Computed values

Calculations on V_O near the SiO2/4H-SiC interface, polar (0001) and (000-1) faces (5.2 Å into the amorphous SiO2 from interface 1, the Si face, (0001), of 4H-SiC against SiO2, total charge 0, reaction: Si-Si + H2O → Si-OH + H-Si) with HISS + transition-state theory with a kT/h prefactor (remark: one path at one site in one model; not checked against measurements) yield a log10 of the ZPE-corrected forward rate constant in s⁻¹ at 125 °C of -1.6, a log10 of the ZPE-corrected forward rate constant in s⁻¹ at 400 °C of 4.6, a log10 of the reverse-reaction rate per second with zero-point vibrational energy correction, 125 °C of -31.2 and a log10 of the reverse-reaction rate per second with zero-point vibrational energy correction, 400 °C of -12.9. With r²SCAN + transition-state theory with a kT/h prefactor, we obtain for a near-interfacial N-centered dangling bond (back-bond atoms: 2 Si) in a nitrided-SiO2-on-Si(001) structure (1.9 Å into the amorphous SiO2 from interface 2, total charge 0, reaction: N-H → bare N + H in a nearby bond) (remark: one path at one site in one model; not checked against measurements) a log10 of the ZPE-corrected forward rate constant in s⁻¹ at 125 °C of -29.5, a log10 of the ZPE-corrected forward rate constant in s⁻¹ at 400 °C of -12.0, a log10 of the reverse-reaction rate per second with zero-point vibrational energy correction, 125 °C of 5.2 and a log10 of the reverse-reaction rate per second with zero-point vibrational energy correction, 400 °C of 8.6.